Formula; System; Method; Remark; Areal number density of film H to electrode Mo contacts [per nm²]; Minimum d(H–Mo) across the interface (film H, electrode Mo) [angstrom]; Average length of interfacial contacts between H atoms of the film and Mo atoms of the electrode [angstrom]; Areal number density of film O to electrode Mo contacts [per nm²]; Minimum d(O–Mo) across the interface (film O, electrode Mo) [angstrom]; Average length of interfacial contacts between O atoms of the film and Mo atoms of the electrode [angstrom]
short-circuited Mo(110)/Hf0.5Zr0.5O2(001)/Mo(110) capacitor with a polar Pca2_1 film; 8 cation planes thick, ordered alloy, bcc Mo strained to fit the film, abrupt single-domain model, polarization counted from cubic fluorite, with 1/2 O added and 1/2 H added for each outermost cation at its top interface, polarized toward the top interface, at the interface that the polarization points toward; r²SCAN+rVV10; not checked against measurements; 5.0; 1.80; 1.88; 21.5; 2.09; 2.22